Simulation summary

Compound & Case & Method & Remark & Result \\
\hline
amorphous InGaZnO4 (cooled at 270 K/ps) & Ga atom (bonded to 4 O at 1.83 to 1.88 Å), defect-free, quenched sample 4 & LAK on r2SCAN geometries & such values missed their lab check; a learned potential made the glass & ⁷¹Ga quadrupolar coupling constant C_Q -17.7 MHz \\
amorphous In-Ga-Zn-O (In:Ga:Zn = 1:3:2) & Ga atom (bonded to 5 O at 1.84 to 2.16 Å), defect-free, quenched sample 4 & HSE06 on r2SCAN geometries & such values missed their lab check; a learned potential made the glass & ⁷¹Ga quadrupolar coupling constant C_Q 23.1 MHz \\
amorphous In-Ga-Zn oxide (In:Ga:Zn = 2:1:1) & Ga atom (bonded to 5 O; 3.92 Å from the defect) at an O vacancy (charge +2; the missing O was bonded to 2 In, 1 Ga and 1 Zn; nearest metals Zn at 2.2 Å, Ga at 2.4 Å, In at 2.4 Å, In at 2.6 Å and Zn at 3.5 Å) & LAK on r2SCAN geometries & such values missed their lab check; a learned potential made the glass & ⁷¹Ga quadrupolar coupling constant C_Q 11.4 MHz \\
amorphous In-Ga-O with In:Ga = 3:1 & Ga atom (bonded to 5 O; 3.83 Å from the defect) at an O vacancy (charge 0; the missing O was bonded to 3 In and 1 Ga; nearest metals Ga at 1.6 Å, In at 1.9 Å, In at 2.4 Å, In at 2.5 Å and In at 3.7 Å) & r2SCAN & such values missed their lab check; a learned potential made the glass & ⁷¹Ga quadrupolar coupling constant C_Q 13.5 MHz; quadrupolar asymmetry 0.11 \\
amorphous In-Ga-O with In:Ga = 1:1 & Ga atom (neighbours O at 1.87, 1.90, 1.94 and 1.99 Å; H at 1.69 Å; nearest metal In at 3.10 Å; 1.69 Å from the defect) at interstitial H (charge -1; as H on metal; nearest metals Ga at 1.7 Å, In at 2.0 Å, In at 2.7 Å, Ga at 3.0 Å and In at 3.6 Å) & HSE06 on r2SCAN geometries & such values missed their lab check; a learned potential made the glass; usually not the lowest form at this charge & ⁷¹Ga quadrupolar coupling constant C_Q 10.9 MHz; quadrupolar asymmetry 0.41 \\
amorphous In-Ga-Zn-O (In:Ga:Zn = 1:3:6) & Ga atom (bonded to 4 O at 1.81 to 1.90 Å), defect-free, quenched sample 1 & LAK on r2SCAN geometries & such values missed their lab check; a learned potential made the glass & ⁷¹Ga quadrupolar coupling constant C_Q -19.0 MHz \\
amorphous In-Ga-Zn-O (In:Ga:Zn = 1:1:2) & Ga atom (bonded to 4 O; 3.46 Å from the defect) at an O vacancy (charge +2; the missing O was bonded to 2 Ga and 1 Zn; nearest metals Ga at 2.1 Å, Zn at 2.4 Å, Zn at 3.1 Å, Ga at 3.2 Å and Zn at 3.5 Å) & HSE06 on r2SCAN geometries & such values missed their lab check; a learned potential made the glass & ⁷¹Ga quadrupolar coupling constant C_Q -4.0 MHz \\
amorphous In-Ga-Zn oxide (In:Ga:Zn = 2:2:1) & Ga atom (bonded to 5 O; 3.38 Å from the defect) at interstitial H (charge -1; as a hydroxyl; nearest metals Ga at 2.4 Å, In at 2.6 Å, In at 2.7 Å, In at 3.2 Å and In at 3.2 Å) & HSE06 on r2SCAN geometries & such values missed their lab check; a learned potential made the glass; metals trap two of the electrons, and in HSE06 such forms are almost never as stable as charge +1; includes a lasting rearrangement of the glass & ⁷¹Ga quadrupolar coupling constant C_Q -12.0 MHz \\
amorphous In-Ga-Zn oxide (In:Ga:Zn = 4:2:3) & Ga atom (bonded to 5 O at 1.83 to 2.06 Å), defect-free, quenched sample 3 & r2SCAN with semicore states & such values missed their lab check; a learned potential made the glass & ⁷¹Ga quadrupolar coupling constant C_Q -20.1 MHz \\
amorphous In-Ga-Zn-O (In:Ga:Zn = 1:2:1) & Ga atom (bonded to 5 O; 2.89 Å from the defect) at interstitial H (charge +1; as a hydroxyl; nearest metals Ga at 2.5 Å, Ga at 2.5 Å, In at 2.6 Å, Ga at 2.9 Å and Ga at 3.3 Å) & HSE06 on r2SCAN geometries & such values missed their lab check; a learned potential made the glass & ⁷¹Ga quadrupolar coupling constant C_Q -34.1 MHz \\
amorphous In-Ga-Zn-O (In:Ga:Zn = 2:1:2) & Ga atom (with a share of the trapped electrons; neighbours O at 1.88, 1.97, 2.16 and 2.35 Å; nearest metal Zn at 2.65 Å; 1.62 Å from the defect) at an O vacancy (charge 0; the missing O was bonded to 1 In, 1 Ga and 1 Zn; nearest metals Ga at 1.6 Å, Zn at 1.6 Å, In at 2.0 Å, In at 3.5 Å and Ga at 3.6 Å) & HSE06 on r2SCAN geometries & such values missed their lab check; a learned potential made the glass; the sign means little, as η is near 1 & ⁷¹Ga quadrupolar coupling constant C_Q 23.0 MHz; quadrupolar asymmetry 0.98 \\
amorphous Ga2O3 & Ga atom (bonded to 4 O; 3.28 Å from the defect) at an O vacancy holding one H (charge +1; as H on metal; the missing O was bonded to 3 Ga; nearest metals Ga at 1.8 Å, Ga at 1.8 Å, Ga at 2.6 Å, Ga at 3.1 Å and Ga at 3.4 Å) & LAK on r2SCAN geometries & such values missed their lab check; a learned potential made the glass & ⁷¹Ga quadrupolar coupling constant C_Q 22.5 MHz \\
amorphous In-Ga-Zn oxide (In:Ga:Zn = 1:1:4) & Ga atom (bonded to 4 O; 2.84 Å from the defect) at interstitial H (charge -1; as a hydroxyl; nearest metals Ga at 2.4 Å, Zn at 2.5 Å, Zn at 2.6 Å, Ga at 2.8 Å and Ga at 3.0 Å) & r2SCAN & such values missed their lab check; a learned potential made the glass; it may ionize in a larger cell; metals trap two of the electrons, and in HSE06 such forms are almost never as stable as charge +1 & ⁷¹Ga quadrupolar coupling constant C_Q -11.6 MHz; quadrupolar asymmetry 0.08 \\
amorphous In-Ga-Zn-O (In:Ga:Zn = 5:1:6) & Ga atom (bonded to 4 O at 1.82 to 1.89 Å), defect-free, quenched sample 1 & LAK on r2SCAN geometries & such values missed their lab check; a learned potential made the glass & ⁷¹Ga quadrupolar coupling constant C_Q -20.2 MHz \\
amorphous Ga-Zn oxide (Ga:Zn = 5:1) & Ga atom (bonded to 5 O at 1.83 to 2.00 Å), defect-free, quenched sample 1 & HSE06 on r2SCAN geometries & such values missed their lab check; a learned potential made the glass & ⁷¹Ga quadrupolar coupling constant C_Q -8.1 MHz \\
amorphous In-Ga oxide (In:Ga = 1:2) & Ga atom (bonded to 4 O; to 5 O without the defect; 2.17 Å from the defect) at an O vacancy holding two H (charge +2; as one H on metal and a hydroxyl; the missing O was bonded to 4 Ga; nearest metals Ga at 1.8 Å, Ga at 2.0 Å, Ga at 2.2 Å, Ga at 2.2 Å and Ga at 3.3 Å) & LAK on r2SCAN geometries & such values missed their lab check; a learned potential made the glass & ⁷¹Ga quadrupolar coupling constant C_Q 15.9 MHz \\
amorphous In-Ga-Zn oxide (In:Ga:Zn = 1:4:1) & Ga atom (bonded to 4 O at 1.80 to 1.90 Å), defect-free, quenched sample 1 & HSE06 on r2SCAN geometries & such values missed their lab check; a learned potential made the glass & ⁷¹Ga quadrupolar coupling constant C_Q 23.4 MHz \\
amorphous In-Ga-Zn oxide (In:Ga:Zn = 3:1:1) & Ga atom (bonded to 4 O at 1.81 to 1.95 Å), defect-free, quenched sample 4 & LAK on r2SCAN geometries & such values missed their lab check; a learned potential made the glass & ⁷¹Ga quadrupolar coupling constant C_Q 33.4 MHz \\
amorphous Ga-Zn-O with Ga:Zn = 2:1 & Ga atom (bonded to 5 O; 2.88 Å from the defect) at interstitial H (charge -1; as a hydroxyl; nearest metals Ga at 2.4 Å, Zn at 2.4 Å, Ga at 2.7 Å, Ga at 2.9 Å and Ga at 2.9 Å) & r2SCAN & such values missed their lab check; a learned potential made the glass; metals trap two of the electrons, and in HSE06 such forms are almost never as stable as charge +1; includes a lasting rearrangement of the glass; the sign means little, as η is near 1 & ⁷¹Ga quadrupolar coupling constant C_Q 17.9 MHz; quadrupolar asymmetry 0.91 \\
amorphous In-Ga-O with In:Ga = 1:5 & Ga atom (bonded to 5 O; 3.79 Å from the defect) at an O vacancy (charge +2; the missing O was bonded to 3 Ga; nearest metals Ga at 2.1 Å, Ga at 2.6 Å, Ga at 2.7 Å, Ga at 3.1 Å and Ga at 3.4 Å) & HSE06 on r2SCAN geometries & such values missed their lab check; a learned potential made the glass; includes a lasting rearrangement of the glass & ⁷¹Ga quadrupolar coupling constant C_Q -13.2 MHz \\